1. BaAu2GaGe in P4/nmm: DFT-PBEsol ΔE$_{f}$ -0.58 eV/atom
2. ordered In$_{0.75}$Al$_{0.25}$As in Amm2: DFT-r2SCAN ΔE$_{f}$ -0.43 eV/atom
3. La2Ir2Al3 in C2/m: PET-OMAD-S (machine-learned potential) ΔE$_{f}$ -0.80 eV/atom
4. YbAuIn$_{2}$ in Cmcm: PET-OMat-S (machine-learned potential) ΔE$_{f}$ -0.48 eV/atom
5. AsSBr in P21/m, sheet, 1 layer: PET-OMAD-S+D3(BJ) (machine-learned potential) ΔE$_{f}$ -0.38 eV/atom
6. W$_{2}$Al$_{5}$ in P4/mbm: DFT-HSE06 (remark: doubtful: it includes the strain energy of another functional's geometry) ΔE$_{f}$ -0.10 eV/atom
7. Ir2Rh3Pt2 in C2/m: DFT-r2SCAN ΔE$_{f}$ 0.00 eV/atom
8. Rb$_{3}$K$_{5}$Pd$_{4}$S$_{4}$Se$_{4}$ in P1: DFT (LDA) (remark: doubtful: it includes the strain energy of another functional's geometry) ΔE$_{f}$ -1.02 eV/atom